1. rhombohedral TiCrC2 (R-3m, no. 166), (11-20) slab, 5.9 Å thin film: RPBE (remark: doubtful) electron work function 3.94 eV
2. ZrTi2C3 (P-3m1): PBE atomic volume 11.1 Å³/atom
3. ZnSe2O5 (Pbcn), neutral O vacancy (site 2 of 3), 32-atom cell: PBEsol average outward movement of the atoms coordinating the defect site -0.116 angstrom, max. displacement of host atoms 0.194 angstrom
4. sodium iodide (NaI), (110)-oriented film, t ≈ 11 Å, outermost Na atoms replaced with Li: HSE06@PBE theoretical min. direct gap 4.129 eV
5. rhombohedral AlIr (R-3m, no. 166), neutral H in an interstitial position (H(i)), Al-rich limit, 32-atom supercell: LDA E_f 0.45 eV
6. tetragonal lanthanum vanadate (I4_1/amd, no. 141), (110) slab, 10.5 Å thin film: PBEsol conduction band minimum below the vacuum level 4.31 eV
7. orthorhombic Ti4Fe5CoGa2 (Amm2, no. 38): PBEsol (remark: doubtful: it includes the strain energy of another functional's geometry) E_f -0.39 eV/atom
8. hexagonal HfZrN2 (P-6m2, no. 187), neutral interstitial N (N(i)), 36-atom supercell, referenced to the pure elements: PET-MAD-S 1.6 (machine-learned potential) E_f 3.38 eV
9. orthorhombic disodium tellurite (Na2TeO3) (Pma2, no. 28), (100) slab, 15.9 Å thin film: r2SCAN surface energy γ 0.41 J m⁻²
10. indium monotelluride (InTe), Br substitutional on Te (Br(Te)) in a sheet, 1/18 substitution: r2SCAN (remark: doubtful) electron work function 3.90 eV
11. trigonal InGaSb2 (P3m1, no. 156), (11-20) slab, 8.9 Å thin film: HSE06 theoretical min. direct gap 1.740 eV [experimental value: bulk Ga0.5In0.5Sb (alloy, F-43m): band gap = 0.34 eV]
12. monoclinic Co10AgPd3 (Pm, no. 6): LDA (remark: doubtful: it includes the strain energy of another functional's geometry) ΔH_mix relative to Co5Pd2 (R-3m) and Co5Ag2 (R-3m) 2.860 meV per atom